Compound, Symmetry, Case, Functional, Result
ordered TiSi0.75Ge0.25, Cmmm, -, DFT (LDA), density of states within about 0.4 eV of the Fermi energy 0.602 states/eV per atom
Ru, Fm-3m, "neutral Ru interstitial, 27-atom cell, from the pure elements", MACE-MPA-0 (machine-learned potential), E_form 6.8 eV